Simulation summary

amorphous InGaZnO4 quenched at 270 K/ps, O atom (bonded to 1 In and 2 Ga; 3.67 Å from the defect) at an O vacancy (charge 0; the missing O was bonded to 1 Ga and 2 Zn; nearest metals Ga at 1.5 Å, Zn at 1.7 Å, Zn at 1.9 Å, Ga at 2.7 Å and Ga at 2.7 Å) by LAK on r²SCAN geometries (remark: such values missed their lab check; a learned potential made the glass; includes a lasting rearrangement of the glass) → electric quadrupole coupling constant C_Q of the O-17 nucleus 5.43 MHz